With GGA-PBEsol, we obtain for As4Ir4S3Te in No. 146 a static dielectric constant of 21.